Calculated properties

The rearranged defect that replaces one Pd with C in PdSi (space group Pnma) was studied in LAK + defect scattering theory (remark: not checked against measurements; less reliable, as a host atom has left its site), where its residual resistivity in the dilute limit (averaged over directions) equals 35.4 μΩ cm per at.%. Within LAK + defect scattering theory, an added Mo atom in Al8Mo3 (space group C2/m) (having taken the site of one Al, which it pushed off, cell with β = 101°) (remark: not checked against measurements; only the initial slope, as a whole at.% may add far less; may not be converged with the cell's size; less reliable, as a host atom has left its site) is found to have a residual resistivity in the dilute limit (averaged over directions) of 11800 μΩ cm per at.%. Within PBEsol + defect scattering theory, a defect pair of a silicon-site vacancy and a nitrogen interstitial (V_Si–N_i) in orthorhombic titanium disilicide (space group Cmcm) (vacancy on the 4c Si site whose nearest neighbor is Si at 2.51 Å, in a hole beside the vacant site) (remark: not checked against measurements) is found to have a residual resistivity in the dilute limit (averaged over directions) of 68.4 μΩ cm per at.%. Within RPBE + defect scattering theory, a defect pair of a ruthenium-site vacancy and a carbon interstitial (V_Ru–C_i) in orthorhombic Ru2Si (space group Pnma) (vacancy on the 4c Ru site whose nearest neighbor is Si at 2.44 Å, in another hole beside the vacant site) (remark: not checked against measurements; less reliable, as a host atom has left its site) is found to have a residual resistivity in the dilute limit (averaged over directions) of 68.3 μΩ cm per at.%.